Simulation summary

compound  symmetry  functional  modulus of rigidity [GPa]  Young's modulus of elasticity [GPa]  measured
CuPdO2  Pmmm  r²SCAN  29  82  -
BaZn2(AsO4)2  P21/c  r²SCAN  19  51  -
orthoferrite SmFeO3  -  r2SCAN+U  88  228  -
La2PtO4  Cmce  r2SCAN+rVV10  31  87  -
NiBSe3  C2/m  r2SCAN+rVV10  25  64  -
SrCaYBiO6  P21  r²SCAN  68  174  -
CaZrV2O8  I-4m2  r²SCAN  57  151  -
Sr2ScF7  P21/c  r²SCAN  38  98  -
La6Ir2O  P21/c  r²SCAN  20  52  -
Ga2Al2Sb2O9  Pbam  r2SCAN+U  70  175  -
Ge2SiAs3  C2/m  r2SCAN+D4  23  55  -
Sr2Fe2O5  Ima2  r2SCAN+U+rVV10  58  152  -
SrC4O4  I4/mcm  r2SCAN+rVV10  31  80  -
Cu2MgSiTeSe3  Cm  r²SCAN  25  66  -
Li2FeSiS4  Pmn21  r²SCAN  20  53  -
Li6MgAl2  R-3m  r²SCAN  26  60  -
alpha-Fe2O3  -  r2SCAN+U  93  243  shear modulus = 91 GPa (hematite, 298 K), Young's modulus = 275 GPa (hematite)
IrAl5  I4/mcm  r²SCAN  57  147  -
CdSiP2 chalcopyrite  -  r²SCAN  43  109  -
Ti3O5  C2/m  r²SCAN  69  183  -
Ba5V5O14  P-3m1  r²SCAN  43  113  -
CdAl4As4Se  Cm  r2SCAN+rVV10  37  94  -
Pb4SnTeS4  R3m  r2SCAN+rVV10  31  78  -
RbVO3  Pbcm  r2SCAN+rVV10  16  41  -
CdGaO(BO3)  Ccc2  r²SCAN  27  76  -
In2TeO6  P321  r²SCAN  68  180  -
Hf2V3Co  R-3m  r2SCAN+rVV10  70  185  -
ScZrN2  P4/mmm  r²SCAN  179  431  -
LiAcBi  P-6m2  GGA-PBEsol  33  80  -
PbSnTe2  R-3m  r²SCAN  28  70  -
RuIn3  P42/mnm  r²SCAN  54  135  -
ordered TbSe0.5S0.5  I41/amd  r²SCAN  44  115  -